Calculated properties

According to HSE, OH2_Se defect in free-standing single-layer 2H-WSe2 (remark: the same atoms are lower as another defect; not checked against measurements) has a formation energy when neutral (from O2 gas, H2 gas and solid Se) of 0.42 eV.